First-principles data

hexagonal C (0001) on a rhombohedral InF<sub>3</sub> (01-12) substrate, lattice match 2 by r2SCAN+rVV10 (remark: this method failed a lab check: work of separation) → work of separation (WoS) 0.0753 J m⁻²